With a mean-field microkinetic model on RPBE//rev-vdW-DF2 (worse than guessing on published processes), we obtain for thermal ALD Ru on Ru(0001), pulse sequence RuCl₄ → 1,3-cyclohexadiene (doses: 10 Pa for 2 s then 100 Pa for 10 s, with 5 s purges, chd: 1,3-cyclohexadiene) (remark: this model missed its lab check; no growth of Ru; that may be false, as this functional puts deposition too far uphill) a net Ru GPC at 100 °C of 0.00 atoms/nm², a net Ru GPC at 200 °C of 0.00 atoms/nm² and a net Ru GPC at 300 °C of 0.00 atoms/nm².